Calculated properties

formula; symmetry; case; method; remark; result
BeZnTe2; Pmc21; -; PBEsol; -; "polycrystalline shear wave velocity 2.360 km/s; Debye temperature derived from elastic moduli 267.8 K"
LaNiRuSn2; I-4m2; -; MACE-MPA-0 (machine-learned potential); -; "modulus of rigidity (Hill average) 18.05 GPa; Hill Young's modulus EH 50.80 GPa; single-crystal elastic constant C11 95.07 GPa; single-crystal elastic constant C12 84.65 GPa; single-crystal elastic constant C13 89.52 GPa; single-crystal elastic constant C33 118.3 GPa"
β-Al2TiO5; Cmcm; +1.5% biaxial strain in the (100) plane; rigid-ion Morse (force field); doubtful: it relaxed to a cell whose proportions differ from the given one's by over 8%; volume per atom 10.4 Å^3/atom
Cd2Hg2SeS2Te; Pm; uniaxial [010] strain of +2%, laterally clamped; SevenNet-l3i5 (machine-learned potential); without LO-TO splitting; highest-frequency Γ mode without LO–TO splitting 234 1/cm
Mo2WAl; Fm-3m; on the lattice of Ti2WAl; r2SCAN; -; "average nearest-neighbor distance 2.744 Å; ⟨d⟩ from the Mo site to its 8 NNs 2.744 Å"
Zn3SbI3; Pm; -; r2SCAN; -; static εr 9.3
Rb2CdF4; I4/mmm; -; PBEsol; -; "frequency of the lowest Γ-point optical mode (negative values denote imaginary frequencies) 45.73 1/cm; average ε∞ 2.294; mean long-wavelength refractive index 1.515; optical birefringence (extraordinary minus ordinary) -0.004"
full-Heusler LiPd2Ge; -; -; PET-OMAD-S (machine-learned potential); without LO-TO splitting; highest-frequency Γ mode without LO–TO splitting 411 1/cm
Mn2FeB2; Cmmm; -; RPA@PBEsol; doubtful: it includes the strain energy of another functional's geometry; heat of formation -0.33 eV/atom
YLuSi2O7; C2; -; r2SCAN; -; electron effective mass m* 0.52 m_e
hexagonal ZrO; P-62m; +5.4% shear strain between [0001] and [1-100]; r2SCAN; -; computed bandgap 0.00 eV
ScPtPdIn; F-43m; -3.6% biaxial strain in the (111) plane, other dimensions held; WC; -; "electronic density of states near the Fermi level (within about 0.2 eV) 0.456 states/eV per atom; ⟨vF⟩ 6.652 10⁵ m/s"
Ta4CN3; P2/m; -; r2SCAN; -; "λ 0.413; average distance an electron travels between collisions at 300 K 6.312 nm"
Li2O; P42/mnm; -0.75% uniaxial strain parallel to [100]; HSE12s; -; computed min. direct gap 5.496 eV
Sr4CdHgAs4; Cm; -0.5% biaxial strain in the (001) plane; PBEsol; -; "strain energy 0.384 meV/atom; average in-plane normal stress (+ tensile, − compressive) -0.443 GPa"
Cu3Sn; P63/mmc; ε_biax = +3% in the (11-20) plane; HISS; -; frequency of the lowest Γ-point optical mode (negative values denote imaginary frequencies) 82.03 1/cm